Calculated properties

tetragonal HgHf2Ti in P4/mmm, #123; HSE06; B0 111 GPa
HfCu4Pt in F-43m; LDA; density of states within about 0.2 eV of the Fermi energy 0.425 states/eV per atom
rhombohedral Y2Ir3Cu in R-3m, #166; r2SCAN; atomic volume 17 Å3/atom
monoclinic BaCu2SnS2Se2 in C2, #5; PET-OMAD-S (machine-learned potential) (remark: without LO-TO splitting); ω_max(Γ) 342 cm⁻¹
tetragonal Cu2HgPbS4 in I-42m, #121; PBEsol; density of states within about 0.2 eV of the Fermi energy 0.295 states/eV per atom; Voigt–Reuss–Hill shear modulus 20.18 GPa; E_Hill 55.13 GPa; stiffness matrix element C11 84.55 GPa; stiffness matrix element C12 60.39 GPa; stiffness matrix element C13 60.45 GPa
orthorhombic ordered Cd0.75Zn0.25S0.25Te0.75 in Amm2, #38; r2SCAN; atomic volume 31 Å3/atom
orthorhombic ordered CdSe0.25Te0.75 in Pmm2, #25; PET-MAD-S 1.6+D3(BJ) (machine-learned potential); atomic volume 33 Å3/atom
tetragonal ordered Sn0.3Si0.7 in I-4m2, #119, biaxial ε∥ = -1.5%, (001) plane; PBEsol (remark: without LO-TO splitting); ω_max(Γ) 470 cm⁻¹